[GW (G₀W₀@r²SCAN)] BaLa2O4 [Cmcm, No. 63]: theoretical energy band gap = 3.90 eV
[GGA-PBEsol] SnSiFe6Ge4 [P6/mmm, No. 191]: theoretical energy band gap = 0.00 eV
[HSEsol] P4Se2S3 [C2/c, No. 15]: theoretical energy band gap = 1.19 eV
[HSE] In5AuSb6 [C222], on the lattice of In5GaSb6: theoretical energy band gap = 0.00 eV
[GGA-PBEsol] CrPd2 [P21/m], +2.4% biaxial strain in the (001) plane: theoretical energy band gap = 0.00 eV
[HSE] Mg4SnO5 [I4, No. 79]: theoretical energy band gap = 3.37 eV
[HSE] Ba2Mg4CoPt [Amm2, No. 38], Amm2 chemical order, 67% hetero-pairs: theoretical energy band gap = 0.00 eV
[HSE] Au3AgIn3Sb2 [I-4m2, No. 119]: theoretical energy band gap = 0.00 eV
[DD-RSH-CAM] SrSbAsO6 [P312, No. 149], under +3% shear between [1-100] and [0001]: theoretical energy band gap = 6.90 eV
[r²SCAN+rVV10] Cd2Zn3S3Te2 [R3m]: theoretical energy band gap = 0.80 eV
[HSE] WSnPtS6 [P3m1, No. 156], at the lattice parameters of VSnPtS6: theoretical energy band gap = 0.00 eV
[HSE] Ru7Ni [Fm-3m, No. 225]: theoretical energy band gap = 0.00 eV